Relaxed structures from a DFT study of Sn on Ga's site at the As core of the 90° Shockley partial in GaAs (F-43m)

They can include metastable forms and reference structures, such as a clean host or a free molecule. Learned potentials proposed many of the starting structures, and made any amorphous part.

The defect in the dipole's cell (As288Ga287Sn, net moment 1 μB), relaxed in r2SCAN:
576
Lattice="19.6274 -19.6999 0.0151 21.968 19.6999 -0.0305 0 0 16.0337" pbc="T T T"
Ga 22.715 -15.991 0.008
As 22.618 -13.536 0.007
As 10.972 -10.275 0.014
As 17.959 -10.263 0.007
As 24.876 -10.232 0.004
Ga 20.279 -9.442 0.007
As 20.318 -6.984 0.011
As 27.203 -6.985 0.008
Ga 15.698 -6.154 0.002
Ga 22.635 -6.156 0.01
Ga 29.509 -6.204 0.021
Ga 8.6 -6.124 0.013
As 29.575 -3.755 0.034
As 36.261 -3.824 -0.007
As 8.511 -3.663 0.015
As 15.825 -3.695 0.001
As 22.749 -3.699 0.014
Ga 3.82 -2.868 0.007
Ga 18.185 -2.88 0.008
Ga 25.064 -2.865 0.013
As 18.515 -0.434 0.008
As 25.322 -0.41 0.014
Ga 1.127 0.418 0.01
Ga 20.836 0.419 -0.002
Ga 27.633 0.441 0.002
As 35.412 2.771 -0.011
As 21.126 2.866 0.006
As 28.085 2.868 0.014
As 14.347 2.999 -0.002
Ga 16.636 3.746 0.003
Ga 23.455 3.707 0.01
As 30.56 6.129 0.033
As 16.706 6.178 0.007
As 23.573 6.162 0.003
Ga 32.918 6.926 -0.009
Ga 19.002 6.985 0
Ga 25.9 6.984 0.009
As 12.132 9.419 -0.014
As 19.026 9.429 -0.002
As 25.942 9.444 -0.003
Ga 14.433 10.202 0.021
Ga 21.322 10.26 -0.009
Ga 28.268 10.264 0.005
As 21.289 12.713 -0.018
As 28.248 12.729 -0.012
Ga 16.7 13.446 -0.009
Ga 23.589 13.541 -0.019
Ga 31.887 -3.026 0.147
As 3.473 -0.414 0.067
Ga 7.903 0.416 0.064
Ga 30.48 3.654 0.09
As 14.413 12.634 0.054
Ga 13.888 0.616 0.263
As 32.375 -0.638 0.509
Ga 11.628 0.615 1.324
As 34.759 -0.588 1.801
Ga 12.178 -6.065 1.944
As 12.239 -3.578 1.859
As 10.959 2.935 1.902
As 16.968 -16.83 1.995
Ga 19.27 -15.991 2.006
As 19.16 -13.538 2.007
As 26.041 -13.498 1.991
Ga 14.455 -12.763 2.009
Ga 21.464 -12.715 2.008
As 14.459 -10.277 2.006
As 21.434 -10.261 2.009
As 28.308 -10.248 1.994
Ga 30.62 -9.496 2.004
Ga 9.814 -9.403 2.023
Ga 16.793 -9.445 2.014
Ga 23.736 -9.431 2.011
As 30.618 -7.071 2.01
As 16.836 -6.976 2.021
As 23.767 -6.981 2.013
As 9.829 -6.908 2.012
Ga 19.173 -6.162 2.018
Ga 26.074 -6.171 2.01
As 5.033 -3.669 2.02
As 19.296 -3.702 2.028
As 26.162 -3.717 2.011
Ga 35.145 -2.99 1.99
Ga 21.632 -2.866 2.021
Ga 28.465 -2.92 2.02
Ga 14.678 -2.824 1.986
As 28.719 -0.464 1.967
As 21.9 -0.414 2.029
Ga 17.485 0.411 2.037
Ga 24.225 0.438 2.017
Ga 39.301 0.42 1.959
As 4.234 2.876 1.997
As 17.705 2.863 2.01
As 24.594 2.88 2.019
Ga 34.134 3.541 1.988
Ga 20.01 3.694 2.014
Ga 26.96 3.697 2.037
Ga 6.485 3.764 1.962
Ga 13.204 3.823 1.977
As 20.123 6.147 2.006
As 34.087 6.05 1.986
As 13.263 6.24 2.005
As 27.063 6.16 2.017
Ga 8.699 7.022 1.951
Ga 15.572 6.979 2.011
Ga 22.43 6.985 2.008
Ga 29.414 6.959 2.046
As 15.584 9.411 2.019
As 22.472 9.442 1.999
As 29.453 9.442 2.013
Ga 17.877 10.228 2.006
Ga 24.784 10.274 2
As 17.847 12.669 2.001
As 24.765 12.733 1.989
Ga 20.127 13.516 1.988
Ga 27.082 13.569 1.995
As 20.029 15.967 1.975
Ga 22.303 16.811 1.972
As 21.993 19.268 1.975
Ga 32.906 -6.281 2.093
Ga 7.351 -2.8 2.06
As 15.187 -0.408 2.069
Ga 4.652 0.432 2.059
As 31.677 2.744 2.08
As 32.886 -3.851 2.184
As 7.037 -0.343 2.202
Ga 31.024 0.335 2.309
As 11.753 -0.368 3.656
Ga 35.79 0.405 3.845
Ga 11.182 -2.764 3.917
As 38.159 -0.435 3.924
Ga 9.851 3.813 3.933
As 9.841 6.241 3.948
As 20.431 -16.824 4.011
Ga 22.72 -15.989 4.016
As 15.672 -13.548 4.009
As 22.612 -13.54 4.013
Ga 17.992 -12.722 4.011
Ga 24.902 -12.715 4.01
As 10.977 -10.274 4.02
As 17.968 -10.263 4.013
As 24.864 -10.27 4.012
Ga 27.16 -9.47 4.003
Ga 13.3 -9.401 4.002
Ga 20.287 -9.443 4.014
As 20.328 -6.986 4.017
As 27.162 -7.039 4.013
As 13.323 -6.91 3.984
Ga 29.472 -6.323 4.012
Ga 22.642 -6.154 4.016
Ga 15.679 -6.121 4.024
Ga 8.675 -6.014 4.023
As 29.468 -3.91 4.002
As 36.261 -3.776 4.007
As 15.773 -3.652 4.037
As 22.76 -3.7 4.018
As 8.701 -3.503 4.027
Ga 3.797 -2.877 4.013
Ga 18.155 -2.86 4.031
Ga 25.075 -2.872 4.015
As 3.462 -0.421 4.015
As 25.333 -0.419 4.009
Ga 1.14 0.425 3.992
Ga 27.645 0.398 3.953
As 28.132 2.829 4.033
As 35.419 2.843 3.978
As 14.277 2.875 3.966
As 21.131 2.868 4.021
As 7.568 3 3.99
Ga 16.576 3.68 4.008
Ga 23.46 3.711 4.021
Ga 37.746 3.693 3.966
As 16.679 6.13 4.011
As 23.582 6.17 4.012
Ga 32.932 6.929 3.998
Ga 12.134 7.025 4.008
Ga 18.979 6.954 4.008
Ga 25.91 7.001 4.014
As 12.13 9.449 4.012
As 19.016 9.402 4.004
As 25.963 9.468 4.003
Ga 14.443 10.196 4.027
Ga 21.311 10.247 4.002
Ga 28.295 10.308 4.007
As 21.283 12.701 3.992
As 28.306 12.79 3.994
Ga 16.702 13.478 4.004
Ga 23.58 13.532 3.99
As 23.473 15.986 3.979
Ga 18.876 16.811 3.969
As 18.485 -0.414 4.093
Ga 14.052 0.406 4.06
Ga 20.827 0.42 4.061
Ga 30.567 3.586 4.095
As 30.587 6.083 4.054
As 14.433 12.622 4.054
Ga 31.691 -3.044 4.187
Ga 8.064 0.615 4.275
As 31.173 -0.639 4.678
Ga 10.315 0.61 5.342
As 28.899 -0.608 5.791
As 34.845 -0.479 5.874
Ga 39.294 0.421 5.936
As 10.935 2.931 5.914
As 16.958 -16.828 6.01
Ga 19.265 -15.996 6.017
As 19.157 -13.54 6.02
As 26.039 -13.496 6.028
Ga 14.502 -12.712 6.014
Ga 21.463 -12.72 6.021
As 21.431 -10.264 6.021
As 28.309 -10.25 6.008
As 14.483 -10.242 6.004
Ga 30.612 -9.471 6.034
Ga 9.816 -9.404 6.024
Ga 16.813 -9.43 6.016
Ga 23.733 -9.437 6.016
As 16.855 -6.969 6.014
As 23.762 -6.988 6.022
As 30.611 -7.043 6.04
As 9.829 -6.91 6.025
Ga 19.19 -6.156 6.021
Ga 26.069 -6.191 6.02
Ga 12.175 -6.065 6.008
As 5.009 -3.694 6.009
As 19.318 -3.7 6.021
As 26.145 -3.744 6.023
As 12.228 -3.574 6.007
Ga 28.45 -3.011 5.994
Ga 21.657 -2.866 6.027
Ga 35.102 -2.944 5.985
Ga 7.318 -2.821 6.012
As 21.978 -0.419 6.04
Ga 4.485 0.43 6.046
Ga 24.306 0.436 6.035
As 4.227 2.886 6.01
As 17.681 2.859 6.021
As 24.608 2.883 6.022
Ga 13.225 3.725 5.978
Ga 19.997 3.686 6.018
Ga 26.968 3.698 6.009
Ga 34.237 3.674 6.018
Ga 6.491 3.766 6.02
As 20.115 6.142 6.014
As 34.15 6.141 6.001
As 13.25 6.171 5.998
As 27.069 6.161 6.015
Ga 8.703 7.013 5.97
Ga 15.554 6.953 6.013
Ga 22.423 6.98 6.011
Ga 29.416 6.969 6.029
As 15.581 9.388 6.022
As 22.468 9.436 6.006
As 29.453 9.449 6.01
Ga 17.874 10.213 6.004
Ga 24.78 10.265 6.003
As 17.855 12.656 5.993
As 24.756 12.722 5.994
Ga 20.129 13.523 5.992
Ga 27.07 13.552 5.99
As 20.031 15.978 5.976
Ga 22.307 16.823 5.982
As 22.013 19.283 5.968
Ga 32.914 -6.291 6.067
As 32.887 -3.862 6.118
Ga 14.638 -2.794 6.064
As 6.772 -0.405 6.095
Ga 17.31 0.418 6.09
As 31.908 2.808 6.108
As 14.917 -0.341 6.207
Ga 32.6 0.419 6.346
As 10.195 -0.393 7.657
Ga 10.825 -2.787 7.917
Ga 35.947 0.367 7.867
Ga 9.864 3.782 7.933
As 20.427 -16.824 8.026
Ga 22.716 -15.989 8.028
As 15.673 -13.541 8.023
As 22.619 -13.533 8.026
Ga 17.993 -12.715 8.027
Ga 24.9 -12.67 8.021
As 10.98 -10.26 8.032
As 17.968 -10.253 8.026
As 24.879 -10.228 8.022
Ga 13.313 -9.425 8.013
Ga 20.288 -9.434 8.027
Ga 27.184 -9.424 8.013
As 20.331 -6.975 8.03
As 27.211 -6.978 8.026
As 13.355 -6.949 7.992
Ga 29.518 -6.185 8.043
Ga 8.601 -6.123 8.029
Ga 15.704 -6.147 8.022
Ga 22.651 -6.148 8.03
As 36.258 -3.808 7.967
As 8.511 -3.662 8.033
As 15.831 -3.689 8.021
As 22.78 -3.689 8.033
As 29.58 -3.73 8.039
Ga 3.822 -2.865 8.026
Ga 18.192 -2.874 8.03
Ga 25.107 -2.857 8.031
As 18.525 -0.429 8.031
As 25.526 -0.416 7.972
As 38.254 -0.444 7.957
Ga 1.132 0.422 8.035
Ga 20.852 0.419 8.023
Ga 27.937 0.42 7.961
As 35.438 2.807 8.007
As 7.62 2.89 8.002
As 21.129 2.867 8.022
As 28.182 2.866 7.988
As 14.344 2.999 8.015
Ga 16.631 3.749 8.022
Ga 23.458 3.708 8.017
Ga 37.746 3.697 8
As 30.595 6.112 8.023
As 9.834 6.214 7.97
As 16.703 6.181 8.023
As 23.573 6.163 8.016
Ga 32.938 6.947 8.007
Ga 12.132 6.993 8.001
Ga 18.998 6.986 8.016
Ga 25.901 6.983 8.013
As 12.129 9.424 8.013
As 19.026 9.428 8.012
As 25.943 9.444 8.009
Ga 14.439 10.186 8.025
Ga 21.321 10.262 8.008
Ga 28.268 10.27 8.01
As 14.427 12.613 8.044
As 21.291 12.715 7.999
As 28.248 12.733 8.001
Ga 16.704 13.454 7.987
Ga 23.59 13.544 7.999
As 23.489 15.999 7.988
Ga 18.872 16.792 7.978
As 3.475 -0.413 8.087
Ga 7.903 0.417 8.08
Ga 30.589 3.625 8.059
Ga 31.904 -3.025 8.18
Ga 13.882 0.617 8.283
As 32.478 -0.632 8.596
Ga 11.625 0.616 9.341
As 34.754 -0.639 9.738
As 12.239 -3.576 9.876
As 10.958 2.935 9.92
As 16.969 -16.831 10.027
Ga 19.271 -15.989 10.032
As 19.161 -13.536 10.03
As 26.041 -13.496 10.01
Ga 14.462 -12.758 10.029
Ga 21.467 -12.711 10.029
As 14.464 -10.272 10.025
As 21.441 -10.256 10.029
As 28.305 -10.244 10.015
Ga 30.609 -9.482 10.03
Ga 9.817 -9.399 10.04
Ga 16.798 -9.441 10.032
Ga 23.744 -9.422 10.031
As 30.608 -7.053 10.043
As 16.843 -6.971 10.039
As 23.784 -6.97 10.033
As 9.831 -6.905 10.03
Ga 19.181 -6.157 10.035
Ga 26.092 -6.152 10.031
Ga 12.179 -6.062 9.963
As 5.032 -3.67 10.038
As 19.314 -3.696 10.044
As 26.204 -3.696 10.036
Ga 35.134 -3.058 9.982
Ga 21.656 -2.86 10.034
Ga 14.678 -2.822 10.003
As 21.979 -0.412 10.021
As 28.867 -0.446 10.044
Ga 24.345 0.426 9.983
Ga 39.291 0.418 9.984
As 4.234 2.877 10.017
As 17.705 2.868 10.026
As 24.618 2.877 10.009
Ga 34.14 3.55 10.014
Ga 20.01 3.698 10.026
Ga 26.981 3.685 10.003
Ga 6.485 3.765 9.981
Ga 13.203 3.823 9.995
As 34.097 6.058 10.004
As 13.263 6.24 10.023
As 20.122 6.151 10.021
As 27.074 6.153 10.008
Ga 8.698 7.025 9.97
Ga 15.572 6.98 10.028
Ga 22.43 6.987 10.02
Ga 29.417 6.972 10.019
As 15.583 9.411 10.035
As 22.471 9.443 10.014
As 29.453 9.451 10.011
Ga 17.875 10.228 10.015
Ga 24.785 10.273 10.013
As 17.846 12.669 10.003
As 24.765 12.733 10.006
Ga 20.125 13.517 10.002
Ga 27.081 13.568 10.01
As 20.024 15.968 9.985
Ga 22.298 16.813 9.988
As 21.985 19.27 9.993
Ga 32.92 -6.347 10.084
Ga 28.518 -2.896 10.054
Ga 7.351 -2.8 10.077
As 15.186 -0.406 10.084
Ga 4.652 0.432 10.08
Ga 17.483 0.415 10.051
As 31.687 2.8 10.11
As 32.906 -3.945 10.163
As 7.037 -0.344 10.218
Ga 31.164 0.392 10.365
As 11.751 -0.367 11.673
Ga 11.18 -2.764 11.934
As 38.12 -0.45 11.931
Ga 35.706 0.309 11.949
Ga 9.851 3.813 11.95
As 20.436 -16.824 12.032
Ga 22.724 -15.984 12.035
As 15.654 -13.573 12.03
As 22.618 -13.533 12.032
Ga 17.978 -12.734 12.032
Ga 24.909 -12.7 12.028
As 10.978 -10.275 12.039
As 17.963 -10.272 12.031
As 24.879 -10.251 12.031
Ga 13.299 -9.403 12.021
Ga 20.284 -9.445 12.032
Ga 27.176 -9.434 12.024
As 20.332 -6.986 12.034
As 27.198 -6.991 12.036
As 13.323 -6.911 12.001
Ga 29.504 -6.217 12.049
Ga 15.679 -6.121 12.04
Ga 22.648 -6.149 12.034
Ga 8.675 -6.015 12.04
As 36.264 -3.803 12.009
As 22.779 -3.693 12.035
As 8.7 -3.504 12.045
Ga 3.793 -2.88 12.03
Ga 18.158 -2.858 12.04
Ga 25.101 -2.861 12.037
As 3.458 -0.423 12.032
As 25.385 -0.408 12.026
Ga 1.135 0.422 12.01
Ga 20.852 0.418 12.043
Ga 27.706 0.447 11.992
As 35.382 2.773 12
As 14.279 2.875 11.981
As 21.14 2.868 12.025
As 28.103 2.879 12.039
As 7.569 2.999 12.007
Ga 16.577 3.685 12.025
Ga 23.471 3.705 12.018
Ga 37.713 3.661 11.996
As 16.678 6.136 12.031
As 9.841 6.241 11.965
As 23.586 6.165 12.018
As 30.564 6.153 12.047
Ga 32.93 6.927 12.014
Ga 12.133 7.025 12.024
Ga 18.979 6.958 12.025
Ga 25.916 6.993 12.015
As 12.129 9.449 12.028
As 19.012 9.408 12.02
As 25.965 9.461 12.012
Ga 14.445 10.189 12.048
Ga 21.309 10.247 12.018
Ga 28.295 10.303 12.016
As 21.278 12.701 12.008
As 28.306 12.786 12.009
Ga 16.703 13.461 12.011
Ga 23.577 13.531 12.006
As 23.467 15.985 11.996
Ga 18.869 16.803 11.982
As 29.561 -3.775 12.061
As 15.776 -3.652 12.051
As 18.502 -0.413 12.092
Ga 14.051 0.407 12.075
Ga 30.487 3.691 12.061
As 14.433 12.609 12.074
Ga 31.845 -2.995 12.159
As 32.406 -0.626 12.218
Ga 8.063 0.614 12.291
Ga 10.316 0.61 13.362
Ga 39.263 0.399 13.946
As 10.937 2.931 13.931
As 16.949 -16.844 14.027
Ga 19.256 -16.003 14.032
As 19.152 -13.546 14.037
As 26.04 -13.495 14.044
Ga 14.458 -12.761 14.03
Ga 21.46 -12.72 14.037
As 14.461 -10.277 14.02
As 21.433 -10.263 14.038
As 28.31 -10.248 14.024
Ga 16.796 -9.451 14.032
Ga 30.61 -9.468 14.044
Ga 9.814 -9.406 14.042
Ga 23.736 -9.429 14.032
As 16.845 -6.985 14.029
As 23.77 -6.977 14.04
As 9.828 -6.912 14.042
Ga 19.18 -6.165 14.034
Ga 26.078 -6.164 14.04
Ga 12.174 -6.066 14.024
As 5.008 -3.699 14.025
As 19.31 -3.708 14.032
As 12.228 -3.574 14.022
Ga 35.164 -2.975 14.022
Ga 21.647 -2.871 14.034
Ga 7.316 -2.823 14.029
As 34.778 -0.583 13.99
As 28.68 -0.47 14.045
As 21.955 -0.422 14.038
Ga 24.271 0.44 14.025
As 4.23 2.885 14.026
As 17.687 2.859 14.033
As 24.591 2.885 14.035
Ga 34.163 3.547 14.031
Ga 13.228 3.724 13.993
Ga 20.005 3.684 14.028
Ga 26.941 3.716 14.04
Ga 6.493 3.767 14.036
As 20.118 6.141 14.028
As 34.094 6.055 14.018
As 13.253 6.169 14.012
As 27.057 6.174 14.033
Ga 8.704 7.015 13.985
Ga 15.554 6.958 14.036
Ga 22.43 6.974 14.024
As 22.469 9.432 14.02
As 29.447 9.458 14.031
Ga 17.872 10.217 14.024
Ga 24.782 10.258 14.018
As 17.846 12.658 14.017
As 24.755 12.717 14.009
Ga 20.122 13.52 14.011
Ga 27.07 13.545 14.007
As 20.022 15.974 13.994
Ga 22.298 16.82 13.999
As 21.996 19.28 13.983
As 30.614 -7.039 14.054
Ga 32.916 -6.292 14.092
As 32.922 -3.878 14.143
As 26.173 -3.711 14.052
Ga 28.485 -2.93 14.06
Ga 14.638 -2.794 14.077
As 6.773 -0.407 14.112
Ga 4.485 0.428 14.06
Ga 17.319 0.417 14.093
As 31.679 2.892 14.097
Ga 29.401 6.984 14.052
As 15.577 9.395 14.051
As 14.923 -0.342 14.218
Sn 31.21 0.288 14.302
As 10.195 -0.394 15.676
Ga 10.825 -2.789 15.933
Ga 35.918 0.331 15.929
Ga 9.866 3.782 15.949
As 20.428 -16.827 16.037
As 15.658 -13.556 16.036
Ga 17.98 -12.725 16.04
Ga 24.899 -12.673 16.036
Ga 13.304 -9.437 16.027
Ga 27.18 -9.43 16.028
As 13.35 -6.958 16.007
As 38.244 -0.457 15.981
As 7.622 2.889 16.018
Ga 37.719 3.682 16.004
As 9.835 6.213 15.984
Ga 12.134 6.99 16.013
As 23.487 15.996 16.003
Ga 18.87 16.784 16.005
